Computed values

- Nb2Fe3Co in P63/mmc, element: Fe: r2SCAN, calibrated ⁵⁷Fe isomer shift -0.22 mm/s